Simulation summary

| crystal | system | method | remark | result |
|---|---|---|---|---|
| clean m-HfO2(-111) | surface O atom (bonded to H and 2 Hf; 0.1 Å above the adsorbate-free surface's top heavy atom) beside reacted H2O2 (split into HO2 (on Hf) and H (on O)), coverage 0.76 per nm² | r²SCAN ΔSCF on r²SCAN+rVV10 geometries | its lab check passed, but had no case like this; other products may be lower | core-level O 1s binding energy (from the vacuum level of the adsorbate-free surface, calibrated to one measured line) 537.19 eV; core-level O 1s binding-energy shift (relative to the substrate's own line) 1.71 eV; initial-state part of the O 1s shift (relative to the substrate's own line) 0.52 eV; final-state (screening) part of the O 1s shift (relative to the substrate's own line) 1.19 eV |
| α-cristobalite SiO2(101) surface with 4.9 Si-CH3 groups per nm² | O atom (in O3; bonded to 2 O) of reacted O3 (turned into CH3O3 (with CH3 from the slab, on Si)), coverage 0.61 per nm² | HSE06 ΔSCF on r²SCAN+rVV10 geometries | its lab check passed, but had no case like this; other products may be lower; less sure, as electrons probably drifted into a level that the hole pulls down | core-level O 1s binding energy (from the vacuum level of the adsorbate-free surface, calibrated to one measured line) 540.16 eV; core-level O 1s binding-energy shift (relative to the substrate's own line) 3.41 eV |